DFT results

Q: What does rev-vdW-DF2 give for Pt2Ag3 (R-3m)?
A: The DOS within ~0.4 eV of E_F is 0.402 states/eV per atom.

Task: estimate the BLYP result for Ta₂PtNiCu₂Al₂ (No. 115).
Answer: DOS within ~0.4 eV of E_F 0.475 states/eV per atom

Task: estimate the TM result for a neutral Sc antisite on the Ba site (site 1 of 2) in Ba₃Sc₂TaO₉ (barium scandium tantalum oxide) (No. 164) (supercell of 30 atoms).
Answer: DOS within ~0.4 eV of E_F 0.436 states/eV per atom

Task: estimate the OFR2 result for the neutral Cu self-interstitial in intermetallic RuCu₃Al₆ (No. 156) (supercell of 40 atoms).
Answer: DOS within ~0.4 eV of E_F 0.205 states/eV per atom